| Crystal | Space group | System | Functional | Remark | Defect–dislocation binding energy at E_F = E_V + 0.34 eV, positive for attraction [eV] | Defect–dislocation binding energy at E_F = E_V + 1.66 eV, positive for attraction [eV] |
|---|---|---|---|---|---|---|
| SiC (silicon carbide) | F-43m, no. 216 | interstitial Si at the core of the pure-edge Lomer dislocation with C core atoms, Burgers vector 1/2⟨110⟩, line along ⟨110⟩, glide plane (001), core structure: 5/7 ring, one defect per 12.3 Å of line | r²SCAN | this method missed its lab check in Si; may be much too strong, as the cell's other dislocations add to the shear; an electronic state is unsure; the crystal between the cell's cores is strongly sheared | 2.90 | 5.56 |